DFT results

With r²SCAN, we obtain for LaCo6Sn6 (space group P6/mmm, #191) an energy of formation of 0.0 eV/atom.